Calculated properties

Compound, Theory, E_bind(N₂) [kJ/mol], E_bind(CO₂) [kJ/mol], Mass density (ρ) [g/cm^3], Diameter of the largest free sphere (D_f) [Å]
Cu form of Al-substituted siliceous chabazite containing 3 Ge, PBE-D3, 63.5, 37.4, 1.87, 3.1